Calculated properties

a mean-field microkinetic model on r²SCAN+rVV10//rev-vdW-DF2 (worse than guessing on published processes) predicts that thermal ALD of Ni2Al3 on Al-terminated Ni2Al3(10-11) from Ni(dmap)2, then Al(CH3)3 (doses: 10 Pa for 2 s then 100 Pa for 10 s, with 5 s purges, dmap: 1-dimethylamino-2-propoxide) (remark: this model missed its lab check; growth from the precursor alone may be false; the precursor already loosens a ligand as it lands; the model has no sink for the precursor's carbon, so any that stays limits growth; saturation is unsure, as dense layers rebuild the surface; the cycles deposit an excess of the co-reactant's metal, with solid C favoured; the co-reactant alone keeps depositing its own metal; not yet steady) has a net Al loading per cycle at T = 400 °C of 29 atoms/nm² and a net Ni loading per cycle at T = 400 °C of 0.00 atoms/nm².
a mean-field microkinetic model on RPBE//rev-vdW-DF2 (worse than guessing on published processes) predicts that thermal ALD of NiAl on Al-terminated NiAl(100) from NiCl2, then Al(C2H5)3 (doses: 10 Pa for 2 s then 100 Pa for 10 s, with 5 s purges) (remark: this model missed its lab check; depends on steps whose barriers are unknown; growth may be false or begin too cold, as the functionals may put it too far downhill; growth from the precursor alone may be false; growth, off the film's composition, with solid C favoured; the amount may depend on the film's assumed reach; the co-reactant alone keeps depositing its own metal) has a net Al loading per cycle at T = 400 °C of 32 atoms/nm² and a net Ni loading per cycle at T = 400 °C of 21 atoms/nm².